Calculated properties

## electron-impact ion-pair formation from gas-phase SiCl₂(NiPr₂) yielding SiCl₂⁻ and rearranged NiPr₂⁺
r2SCAN-D4//ωB97X-D3(BJ) results
remark: not checked against measurements
thermochemical onset at 0 K: 6.14 eV

## splitting of the silicon–hydrogen bond of Si(GeH₃)F₂–H (a cluster mimicking SiGe) by the HF₂⁻ anion in water, 3 further explicit waters, etchant at 1 mol/L, associative path
LC-ωPBE-D3(BJ)/SMD//B3LYP-D4 results
remark: this method missed its lab check; the change with temperature is unreliable
log10 of the Eyring rate constant per bond (s⁻¹) at 80 °C and 1 M etchant: 5.8

## splitting of Zn(C₂H₅)₂* into Zn(C₂H₅)* and C₂H₅* on the (111) face of iridium with preadsorbed zinc at 15.5 × 10¹⁴ cm⁻², 1.03 nm² cell
rev-vdW-DF2 results
remark: this method missed its lab check on clean surfaces' barriers
activation energy (Ea) relative to the adsorbed reactant state: 0.16 eV
transition-state energy relative to the gas-phase reactant: -0.30 eV
transition-state destabilisation relative to the clean surface, both energies referenced to the gas (positive = less stable): 1.54 eV

## splitting of chemisorbed NiI₂ into adsorbed NiI and an iodine adatom on Si-terminated NiSi₂(111)
harmonic transition-state theory on r2SCAN+rVV10//rev-vdW-DF2 results
remark: the same calculation in rev-vdW-DF2 missed its lab check on barriers
log10 of the forward rate constant in s⁻¹ at 200 °C: 10.7
log10 of the forward rate constant in s⁻¹ at 300 °C: 11.0
log10 of the forward rate constant in s⁻¹ at 400 °C: 11.2
log10 of the reverse rate constant in s⁻¹ at 300 °C, per site at unit coverages: 6.1

## V_O defect in the interface region of a-HfO₂ on a-InGa₃Zn₂O₈, 0.2 Å into the amorphous HfO2 from interface 1, total charge +2, reaction: H in the O vacancy + H on a nearby anion → the vacancy + H2
HSE06 + transition-state theory with a kT/h prefactor results
remark: one path at one site in one model; an end point may not be fully relaxed; the products have a lower arrangement; not checked against measurements
log10(k_reverse [s⁻¹]) at 125 °C, incl. ZPE: 8.3
log10(k_reverse [s⁻¹]) at 400 °C, incl. ZPE: 10.4

## dissociative electron attachment to gas-phase SiF₂BrI yielding SiF₂Br⁻ + I
B2GP-PLYP-D3(BJ)//ωB97X-D3(BJ) results
remark: not checked against measurements
thermochemical onset at 0 K: 0.53 eV

## Co(cyclo[C(CHCH3)CHCHCHCH]) adsorbed on Si-terminated CoSi2(111)
optB88-vdW//rev-vdW-DF2 results
remark: the same calculation in rev-vdW-DF2 missed its lab check
reaction energy of formation from solid cobalt, gaseous CH₄ and gaseous H₂: 5.55 eV

## amorphous Al₂O₃ surface with an F coverage of 7.2 nm⁻², reaction Al(NMe2)2* + F* → Al vacancy + AlF(NMe2)2(g) at a top Al atom (originally bonded to 2 O and 2 F), 1.11 nm² cell
ωB97M-V//r2SCAN+rVV10 results
remark: not checked against measurements; a state may be metastable; one patch of a glass that a learned potential made; the surface is metastable, as it has a lower form
E_des(etch product): 2.99 eV

## substrate-free film of 8 cation planes cut parallel to (100) from a halite-type MgO crystal (Fm-3m), 2×2 cell, with 2 NH3 taken up on each face per 35 Å² cell
r2SCAN+rVV10 results
remark: not checked against measurements
diagonal component of the surface stress tensor along the 5.92 Å cell edge (tension positive): 2.49 N/m
surface stress f⊥ (perpendicular to the 5.92 Å cell edge, positive for tension): 2.49 N/m
absolute off-diagonal component of the surface stress tensor, with one axis along the 5.92 Å cell edge: 0.00 N/m

## SiH₃F(a) → SiH₂F(a) + H(a) on the Si-terminated (111) face of TiSi₂, Strukturbericht C54
harmonic transition-state theory on r2SCAN+rVV10//rev-vdW-DF2 results
remark: the same calculation in rev-vdW-DF2 missed its lab check on barriers; DFT didn't follow the whole path; the saddle is mainly another motion than the bond's breaking
log10 of the forward rate constant in s⁻¹ at 200 °C: 10.0
log10 of the forward rate constant in s⁻¹ at 300 °C: 10.4
log10 of the forward rate constant in s⁻¹ at 400 °C: 10.8
log10 of the reverse rate constant in s⁻¹ at 300 °C, per site at unit coverages: 8.6
base-10 logarithm of the reactive sticking coefficient at 300 °C: -1.1

## gas-phase reaction Pb(OiPr)4 → Pb(OiPr)3 + OiPr
PBE0-D3(BJ) results
R(Pb-O_LG) in the reactant, LG = leaving group: 2.069 Å
total WMBO to the leaving ligand: 0.70
relaxed bond stiffness (inverse compliance) of the bond being cleaved: 235 N/m
q_Bader(leaving ligand) in the reactant: -0.50 e
electronic dissociation energy to frozen fragments: 216 kJ/mol

## NbGe2 (P6222), r2SCAN structure
HSE06 hybrid DFT results
product of bulk resistivity and electron mean free path for current along a, with constant mean free path: 17.9 ×10⁻¹⁶ Ω m²
ρλ along the c axis at constant λ: 18.1 ×10⁻¹⁶ Ω m²
ρ·λ (constant-MFP model, with ρ taken as 3/Tr σ): 17.9 ×10⁻¹⁶ Ω m²

## a-InGaZnO (In:Ga:Zn = 1:3:6), Ga atom (bonded to 4 O; 3.05 Å from the defect) at interstitial H (charge -1; as H on metal; nearest metals Zn at 1.7 Å, Zn at 1.7 Å, Ga at 2.6 Å, Zn at 2.7 Å and Ga at 3.0 Å)
HSE06 on r2SCAN geometries results
remark: such values missed their lab check; a learned potential made the glass; usually not the lowest form at this charge
NQCC C_Q for Ga-71: -23.6 MHz

## low-density a-InGaZnO₄ (ρ = 5.24 g/cm³), O atom (bonded to 2 Ga and 1 Zn; 2.64 Å from the defect) at interstitial H (charge -1; as a hydroxyl; nearest metals Zn at 2.5 Å, Ga at 2.7 Å, In at 2.9 Å, Ga at 3.3 Å and Ga at 3.6 Å)
r2SCAN meta-GGA results
remark: not checked against measurements; a learned potential made the glass; metals trap two of the electrons, and in HSE06 such forms are almost never as stable as charge +1; includes a lasting rearrangement of the glass; without the cell's charged background, about 0.2 eV higher per unit of positive charge; with the core hole its sign may differ
ΔEB(O 1s, initial state) with respect to the pristine-film O average: -0.01 eV
O 1s BE shift (initial state only, same atom, defective minus pristine): -0.06 eV

## adsorbate cyclo[C(CH₂CH₃)(Si)CHCHCHCH] on a NiSi(111) slab with Ni and Si both in the terminating layer
RPBE//rev-vdW-DF2 results
remark: the same calculation in rev-vdW-DF2 missed its lab check
E_form (ref. CH₄(g), SiH₄(g), H₂(g)): 7.69 eV

## a-Si₃N₄ surface bearing 4.3 NH₂ groups and 4.3 NH groups per nm², tricarbonyl(cycloheptatriene)molybdenum adsorbed on a full inhibitor layer of acetylacetone (enol) (bound by Hacac + NH2* → C5H7O2* + NH3; 3.4 per nm²), less one molecule per cell,, 1.16 nm² cell, gas at 10 Pa
transition-state theory on ωB97M-V//r2SCAN+rVV10 results
remark: not checked against measurements; one patch of a glass that a learned potential made; the slab has a lower form; with estimated vibrations
base-10 logarithm of the equilibrium fractional coverage of the intact adsorbate at 250 °C, without reactions: -6.6